transition-state theory on rev-vdW-DF2//r²SCAN+rVV10 run on bare Cu(111), reaction [C4H9S]* + Ta(NtBu)(NMe2)3 → NMe2* + [C4H9S]Ta(NtBu)(NMe2)2 (Ta(NtBu)(NMe2)3 = (tert-butylimido)tris(dimethylamido)tantalum) at a full inhibitor layer of butanethiol (bound by BuSH → C4H9S* + ½ H2; 6.1 per nm²), 1.48 nm² cell, gas at 10 Pa (remark: not checked against measurements; a surface atom is drawn up, over an unknown barrier; an inhibitor lifts off the surface, over an unknown barrier; from a constrained structure, not a true saddle; the final products' energy is unknown; with estimated vibrations) finished: log10 of the net rate per site in s⁻¹ at 150 °C, for this reaction in the absence of competing ones = -35.0, log10 of the net rate per site in s⁻¹ at 250 °C, for this reaction in the absence of competing ones = -29.3, log10 of the net rate per site in s⁻¹ at 350 °C, for this reaction in the absence of competing ones = -25.5
rev-vdW-DF2//r²SCAN+rVV10 run on Ru(0001) with O adatoms occupying 25% of the hcp hollow sites in a (2×2) array, reaction MoO2Cl2 → MoO2Cl* + Cl* at a full inhibitor layer of butanethiol (bound by BuSH → C4H9S* + ½ H2; 5.7 per nm²), 1.76 nm² cell (remark: not checked against measurements; the inhibitors move aside, over an unknown barrier) finished: E(adsorbed products) − E(separated reactants) = 1.00 eV